First-principles data

Experimentally, Rb2AgInF6 (Fm-3m) has a = 8.897 Å (cubic elpasolite). Within DFT-PBEsol, Rb2AgInF6 (space group Fm-3m) is found to have a density ρ of 4.784 g cm⁻³, an average nearest-neighbor distance ⟨dNN⟩ of 2.325 Å, a unit-cell parameter a of 8.899 Å and an average Rb-site bond length (12 nearest neighbors) of 3.149 Å.
Within DFT-PBE, 4H-Ag (space group P63/mmc) (+0.75% uniaxial strain along [1-100]) is found to have a D(E) averaged from about 0.2 eV below to about 0.2 eV above EF of 0.272 states/eV per atom and an average Fermi velocity of 13.56 10⁵ m/s.